Calculated properties

## Si nitride Si-N scission by H3PO4 (Si(OH)3-NHSi(NH2)3 cluster, aqueous phase), associative attack at 1 molar etchant, with 3 more water molecules included explicitly
ωB97M-V/SMD//B3LYP-D4 results
remark: this method missed its lab check; in ωB97M-V/SMD it lies below a neighboring minimum, so is no barrier from that side
relative free energy of TS2 at 25 °C (Si-N cleavage, separated reactants taken as zero): -7.6 kJ mol⁻¹